First-principles data

Crystal	Symmetry	System	Method	Remark	Result
monoclinic Pd4Cu3In2	C2/m	-	r2SCAN meta-GGA	-	crystallographic density Dx 10.46 g cm⁻³; nearest-neighbor distance averaged over all atoms 2.643 Å; length of lattice vector a 8.193 Å; unit-cell parameter b 4.092 Å; unit-cell edge length c 8.181 Å; cell angle beta (conventional cell) 101.8 deg
tetragonal La2Cu3Ga4Al	P-4m2	Hf(La) center, 1 in 8	DFT (PBEsol)	-	density of states within about 0.4 eV of the Fermi energy 0.444 states/eV per atom
tetragonal MgC2	P42/mnm	Cd(Mg) center, 1 in 16	rVV10	doubtful: it includes the strain energy of another functional's geometry	substitutional energy 2.18 eV
tetragonal NaZn7O8	P-4m2	far pair	r2SCAN meta-GGA	-	shortest Na···Na pair distance d_min 4.583 Å